Simulation summary

formula; system; method; remark; result
HfAl3 contact on ZnO(000-1); -; r2SCAN; -; areal energy density of the interface -2.77 J m-2
PtBi contact on c-BN(110); -; r2SCAN; -; areal energy density of the interface 3.42 J m-2
Ge0.09375Si0.90625–Ge0.28125Si0.71875 heterointerface, (001) orientation, at the in-plane lattice constant of Ge0.09375Si0.90625; -; HSE06+SOC; -; "CBM of Ge0.28125Si0.71875 relative to Ge0.09375Si0.90625 0.074 eV; VBM of Ge0.09375Si0.90625 relative to Ge0.28125Si0.71875 -0.195 eV; calculated band gap Eg of Ge0.09375Si0.90625 1.080 eV; calculated band gap Eg of Ge0.28125Si0.71875 0.959 eV"
CrGeTe3(0001) (R-3) covered by Sc2O2S(0001) (P6_3/mmc); -; r²SCAN+rVV10; -; "interfacial work of separation 0.30 J m-2; minimum atom–atom distance between film and substrate 3.38 angstrom; interface dipole (ID) 0.14 eV"
monolayer Sb2Te3 on Ti(0001); -; r²SCAN+rVV10; the sheet didn't stay whole; "work of adhesion W_adh for rigid separation 4.388 J m-2; interlayer distance 2.142 angstrom; WF of the contact 4.612 eV; vacuum level (VL) shift due to the added sheet -0.128 eV"
I-42d CaGeN2(101) on C2/c SrGa4O7(100); -; r²SCAN+rVV10; -; "interfacial work of separation 2.96 J m-2; minimum atom–atom distance between film and substrate 1.82 angstrom; interface dipole (ID) -3.04 eV"
single-layer GaS/Cu(111) interface; -; r²SCAN+rVV10 with HSE06 band edges; this method failed a lab check: a barrier's change between two contacts, against spectra; "n-type barrier height 0.554 eV; p-type barrier height 2.721 eV"
Ni(100) (Fm-3m) covered by MgAl2O4(100) (Fd-3m); -; r²SCAN+rVV10; this method missed its lab check; ion-clamped dielectric constant of the film perpendicular to its plane 2.94
VZn3 on 6H-SiC(0001); -; r2SCAN; -; areal energy density of the interface 1.64 J m-2
Al(100) (Fm-3m) covered by YOF(0001) (R-3m); -; r²SCAN+rVV10; "an idealized interface; this method failed its lab check"; "inverse areal capacitance of the interface with ions free to relax 1.6 m²/F; ΔEOT (relaxed ions) 0.6 angstrom"
Mo(110) (Im-3m)/LaCuOS(001) (P4/nmm); -; r²SCAN+rVV10 with HSE06 band edges; this method failed a lab check: a barrier's change between two metals on one substrate; "n-type barrier height 1.07 eV; p-type barrier height 1.78 eV"
PbSe(100) (Fm-3m) covered by Ti2InN(0001) (P6_3/mmc); -; r²SCAN+rVV10; -; "minimum atom–atom distance between film and substrate 2.47 angstrom; interface dipole (ID) 0.43 eV"
P-3m1 MgCl2(0001) on F-43m ZnSe(110); -; r²SCAN+rVV10 with HSE06 band edges; -; "VBM of MgCl2 relative to ZnSe -2.82 eV; CBM of MgCl2 relative to ZnSe 1.84 eV"
MoNi3 contact on GaAs(110); -; r2SCAN; -; areal energy density of the interface 0.97 J m-2
GaN–Ga0.875Al0.125N heterointerface, (10−10) orientation, at the in-plane lattice constant of GaN; -; HSE06+SOC; -; "CBM of Ga0.875Al0.125N relative to GaN 0.124 eV; calculated band gap Eg of GaN 3.222 eV; calculated band gap Eg of Ga0.875Al0.125N 3.418 eV"
Sn in place of Ge at the interface of NiGe(101) on Ge(111); 0.9×10¹⁴ per cm²; r2SCAN; "an idealized interface; this method failed its lab check"; "energy of segregation from the germanium interior to the interface -0.50 eV; energy of segregation to the interface from within NiGe -0.55 eV; electron barrier change due to interface doping, ΦBn(doped) − ΦBn(clean) -0.01 eV"